First-principles data

r²SCAN gives Y₅Ru₂O₁₂ [C2/m] (600 K) a lattice thermal conductivity along the a axis within a single 100 nm grain of 3.4 W/m-K, an intragranular κ_lat along the b axis (grain size 100 nm) of 5.2 W/m-K and an intragrain lattice thermal conductivity along c for a grain size of 100 nm of 2.9 W/m-K. HSE06+SOC predicts that conduction-band electrons in Na₂GeTeO₆ [P3̄1c] has a Seebeck coefficient S at T = 900 K and doping concentration 1e+18 cm⁻³ of -542 uV/K, a Seebeck coefficient S at T = 900 K and doping concentration 1e+19 cm⁻³ of -345 uV/K and a Seebeck coefficient S at T = 900 K and doping concentration 1e+20 cm⁻³ of -163 uV/K. r²SCAN predicts that Ba₂CuZnO₂Se₂ [P3m1] has a phonon free energy at 50 K of 32 meV/atom, a phonon free energy at 100 K of 27 meV/atom, a phonon free energy at 200 K of 5 meV/atom, a phonon free energy at 298 K of -27 meV/atom, a phonon free energy at 600 K of -169 meV/atom and a phonon free energy at 1000 K of -415 meV/atom. r²SCAN predicts that strontium thioaluminate (SrAl₂S₄) [Fddd] has an ion-clamped dielectric constant of 4.26, an ionic contribution to the dielectric constant of 3.63, a refractive index n of 2.06, a linear birefringence of 0.109, a below-bandgap Fresnel reflectance of 0.121 and an electronic polarizability volume of 20.5 Å³ per formula unit.